Simulation summary

At the LAK on r2SCAN geometries level, an In atom (neighbours O at 2.00, 2.10, 2.12, 2.18 and 2.22 Å; nearest metal Ga at 3.06 Å; 2.76 Å from the defect) at interstitial H (charge +1; as a hydroxyl; nearest metals Zn at 2.5 Å, In at 2.8 Å, In at 2.8 Å, Ga at 3.0 Å and In at 3.1 Å) in amorphous InGaZnO4 (cooled at 270 K/ps) (remark: such values missed their lab check, which had only other elements; a learned potential made the glass) shows a quadrupole coupling C_Q of ¹¹⁵In of -193 MHz and a field-gradient asymmetry η of 0.83.